DFT results

With GGA-PBEsol, we obtain for HfO2 (P42/nmc) (-1% biaxial strain in the (001) plane) (remark: doubtful) a hole effective mass m_h* harmonically averaged over directions of 1.201 m₀.
With revPBE, we obtain for Ge4SnSiN8 (R3m) (-1% biaxial strain in the (0001) plane) a hole effective mass m_h* harmonically averaged over directions of 0.714 m₀, an energy difference ΔE with respect to the unstrained lattice of 3.522 meV/atom and an average in-plane stress (σ_xx + σ_yy)/2 (tensile > 0) of -5.399 GPa.
Calculations on In2GeSiO7 (Cm) with GGA-PBE (remark: doubtful) yield a hole effective mass m_h* harmonically averaged over directions of 1.669 m₀.
Calculations on tetragonal Ca2ZrTiO6 (P4/mmm) with PBEsol+U (remark: doubtful) yield a hole effective mass m_h* harmonically averaged over directions of 1.443 m₀.